Simulation summary

| formula | symmetry | case | method | remark | result |
|---|---|---|---|---|---|
| Co4TiZr7 | P1 | middle pair | HSE06 | - | density of states within about 0.4 eV of the Fermi level 0.782 states/eV per atom |
| InTlF3(110) | C2/m | 12.5 Å film | vdW-DF3-opt1 | doubtful: it includes the strain energy of another functional's geometry | surface energy 0.32 J/m² |
| Ga2Ru3Mg3B | P31m | Hg atom occupying a Ga lattice site (Hg_Ga), 1 in 6 | BEEF-vdW | doubtful: it includes the strain energy of another functional's geometry | substitution energy 1.46 eV |
| WTaB | P4/mbm | - | HSE06 | - | theoretical band gap 0.00 eV |
| In3Zn2La2 | P21/m | neutral La-site vacancy (V_La) (12-fold site), 28-atom cell | r²SCAN+SOC | - | density of states within about 0.4 eV of the Fermi level 0.553 states/eV per atom |
| Ni3Sb | Pm-3n | - | AM05 | - | density of states within about 0.4 eV of the Fermi level 1.177 states/eV per atom |
| Y8Ge5Te | I-4 | Bi substituting for Ge (site 1 of 2), 1 in 10 | PBEsol | - | density of states within about 0.4 eV of the Fermi level 0.706 states/eV per atom |
| SnAuPd6 | P-6m2 | - | PET-MAD-S 1.6 (machine-learned potential) | - | volume 15.9 Å³ per atom |
| InZnNO(100) | Pca21 | 8.8 Å film | HSE06 | - | surface energy 1.15 J/m² |
| CoHgC4N4S4 | I-4 | B atom occupying a C lattice site (B_C), 12.5% B | r2SCAN | - | lattice constant a 11.07 Å; lattice constant c 4.645 Å; mean distance from the doped site to its nearest neighbour 1.296 Å; change in volume per atom 0.815 % |
| Pb4SeTe3 | Pm | Sn substituting for Pb (site 3 of 4), 1 in 16 | PBEsol | - | substitution energy 0.22 eV |
| PdMnYSi2(100) | I-4m2 | 4.0 Å film | r2SCAN | - | work function 4.24 eV |